amorphous Si2N2O with 1.7 NH2, 3.4 OH and 3.4 NH per nm², C atom (in C5HF6O2, which has no bond to the surface; bonded to H and 2 C) of reacted hexafluoroacetylacetone (enol) (split into C5HF6O2 (with no bond to the surface) and H (on N)), coverage 0.85 per nm² by r2SCAN ΔSCF on r2SCAN+rVV10 geometries (remark: its lab check passed, but had no case like this; one small patch, and a learned potential made the glass; the surface is metastable, as it has a lower form; other products may be lower) -> binding energy E_b of the carbon 1s level with respect to the vacuum level of the surface without adsorbates (calibrated to one measured line) 288.99 eV